{"formula": "ordered Ta0.25Nb0.75Ru (110) surface", "sg": "P4/mmm, #123", "case": "8.6 Å film", "xc": "r2SCAN meta-GGA", "work function [eV]": 4.7}
{"formula": "Bi3InSb2Te9", "case": "tin at the antimony position (site 2 of 2) in a sheet, 1 in 4", "xc": "vdW-DF-cx", "remark": "doubtful", "work function [eV]": 5.1}
{"formula": "GdFe2B2 (101) surface", "sg": "I4/mmm, #139", "case": "13.4 Å film", "xc": "DFT (PBEsol)", "work function [eV]": 4.6}
{"formula": "CaRhSi (100) surface", "sg": "P4/nmm, #129", "case": "10.2 Å film", "xc": "r2SCAN meta-GGA", "work function [eV]": 3.4}
{"formula": "In2Sn (100) surface", "sg": "C2/m, #12", "case": "10.0 Å film", "xc": "MS-B86bl", "work function [eV]": 3.7}
{"formula": "Nb3B2 (101) surface", "sg": "P4/mbm, #127", "case": "8.7 Å film", "xc": "r2SCAN+SOC", "work function [eV]": 3.7, "lab value": "Nb3B2 (P4/mbm): work function = 3.37 eV (298 K)"}
{"formula": "NiAg8 (110) surface", "sg": "I4/mmm, #139", "case": "6.0 Å film", "xc": "r2SCAN meta-GGA", "work function [eV]": 4.3}
{"formula": "Ag5Zn2Ga4 (110) surface", "sg": "C2/m, #12", "case": "9.0 Å film", "xc": "HSE06 hybrid DFT", "work function [eV]": 4.1}
{"formula": "Zr5Se4", "sg": "I4/m", "case": "(110) surface, 14.6 Å film", "xc": "r2SCAN+SOC", "work function [eV]": 3.4}
{"formula": "NiAs-type AlP", "sg": "P63/mmc", "case": "(10-10) surface, 9.3 Å film", "xc": "HSE06 hybrid DFT", "work function [eV]": 6.0}
{"formula": "BaZnGa", "sg": "Pnma", "case": "(010) surface, 9.7 Å film", "xc": "vdW-DF2", "work function [eV]": 2.9}
{"formula": "ordered ScSe0.8S0.2 (010) surface", "sg": "Immm, #71", "case": "8.0 Å film", "xc": "HSE12s", "work function [eV]": 2.7}
{"formula": "Be2Re", "case": "thin film exposing the (10-10) face, about 11 Å thick, with Hf for the outermost Be", "xc": "MS-PBEl", "work function [eV]": 3.6}
{"formula": "ZrTaAg (100) surface", "sg": "P4/nmm, #129", "case": "5.1 Å film", "xc": "r2SCAN meta-GGA", "work function [eV]": 3.6}
{"formula": "La2Pd2SiAs (11-20) surface", "sg": "P-6m2, #187", "case": "10.7 Å film", "xc": "vdW-DF-cx", "work function [eV]": 3.8}
{"formula": "Au3Cu2In (010) surface", "sg": "Cmmm, #65", "case": "6.5 Å film", "xc": "r2SCAN+SOC", "remark": "doubtful", "work function [eV]": 4.5}
{"formula": "TiCoGe", "case": "thin film exposing the (10-10) face, about 10 Å thick (on the ordered crystal's own axes), with Ni for the outermost Co", "xc": "vdW-DF-C09", "work function [eV]": 4.7}
{"formula": "Mg4CuO5 (110) surface", "sg": "I4/mmm, #139", "case": "8.4 Å film", "xc": "DFT-LDA", "remark": "doubtful", "work function [eV]": 3.9}
{"formula": "TiV2NiSi2 (11-20) surface", "sg": "R-3m, #166", "case": "3.7 Å film", "xc": "r2SCAN meta-GGA", "work function [eV]": 5.0}
{"formula": "Ti3Co2", "sg": "P4/mmm", "case": "(110) surface, 4.2 Å film", "xc": "r2SCAN meta-GGA", "remark": "doubtful", "work function [eV]": 4.1}
{"formula": "Sc3AuAl2", "case": "thin film exposing the (110) face, about 10 Å thick, with Zn for the outermost Al", "xc": "r2SCAN meta-GGA", "work function [eV]": 3.7}
{"formula": "Y2PtAl", "sg": "P4/mmm", "case": "(110) surface, 5.0 Å film", "xc": "r2SCAN meta-GGA", "work function [eV]": 3.5}
{"formula": "hafnium dodecaboride (001) surface", "sg": "Fm-3m, #225", "case": "11.0 Å film", "xc": "HSE06 hybrid DFT", "work function [eV]": 5.3}
{"formula": "Sc3Pt2In (101) surface", "sg": "P4/mmm, #123", "case": "9.4 Å film", "xc": "HSE06 hybrid DFT", "work function [eV]": 3.8}
{"formula": "Mg5Ni", "sg": "P4/mmm", "case": "(101) surface, 9.0 Å film", "xc": "r2SCAN+rVV10", "work function [eV]": 3.4}
{"formula": "Sr4Mg3Al", "sg": "P4/mmm", "case": "(110) surface, 11.4 Å film", "xc": "r2SCAN+rVV10", "work function [eV]": 2.8}
{"formula": "CaPtP (11-20) surface", "sg": "P-6m2, #187", "case": "16.1 Å film", "xc": "DFT (PBEsol)", "work function [eV]": 4.0}
{"formula": "TaCoNi (100) surface", "sg": "I4mm, #107", "case": "7.8 Å film", "xc": "DFT (PBEsol)", "work function [eV]": 4.3}
{"formula": "RbK2PtO4 (100) surface", "sg": "I-4m2, #119", "case": "12.7 Å film", "xc": "r2SCAN meta-GGA", "work function [eV]": 4.5}
{"formula": "CaNbRh2", "case": "(110) film, about 9 Å thick (on the ordered crystal's own axes), with Li for the outermost Ca", "xc": "r2SCAN meta-GGA", "work function [eV]": 4.0}
{"formula": "Cr8Ru5", "case": "thin film exposing the (10-11) face, about 8 Å thick", "xc": "HSE06 hybrid DFT", "work function [eV]": 4.5}
{"formula": "MgPd6Ga8", "case": "thin film exposing the (10-11) face, about 12 Å thick (on the ordered crystal's own axes), with In for the outermost Ga", "xc": "DFT (PBEsol)", "work function [eV]": 4.4}